First-principles data

We ran LAK on r²SCAN geometries on a Ga atom (bonded to 4 O at 1.79 to 1.94 Å) in InGaZnO4 in the amorphous phase (pristine structure from quench run 5) (remark: such values missed their lab check; a learned potential made the glass) and found that its quadrupole coupling C_Q of ⁷¹Ga is 25.0 MHz.